Task: estimate the optB88-vdW//rev-vdW-DF2 result for adsorbed Si$_{3}$H$_{8}$ on the Si-terminated (111) surface of C54-phase TiSi$_{2}$ at a N(CH$_{3}$)$_{2}$ precoverage of 3.7 nm⁻² (1.36 nm² surface supercell) (remark: the same calculation in rev-vdW-DF2 missed its lab check on clean surfaces; an adsorbed state may be short-lived; it may split as it lands).
Answer: E$_{ad}$ (negative = bound) -0.58 eV

Q: What does r²SCAN with half a core hole give for an O atom (neighbours Zn at 1.95 Å (which has 4 O), Zn at 1.97 Å (4 O), Zn at 2.00 Å (4 O), Zn at 2.14 Å (4 O)) in amorphous GaZnO_x (Ga/Zn = 1/5) (quenched sample no. 5, free of defects, convolved with a 1 eV broadening function, energies calibrated on the observed peak of ZnO) (remark: such values missed their lab check; a learned potential made the glass)?
A: The O K-edge absorption onset at a cross section of 0.25 Mb is 531.69 eV, the intensity-weighted mean energy of the O K-edge absorption (528–548 eV) is 538.80 eV, the O K-edge NEXAFS peak position (1st of 4) is 533.9 eV, the O K-edge photoabsorption peak location (no. 2 of 4) is 537.4 eV, the position of the 3rd of 4 oxygen K-edge X-ray absorption peaks is 540.8 eV and the O K-edge XAS peak position (4th of 4 peaks) is 543.0 eV.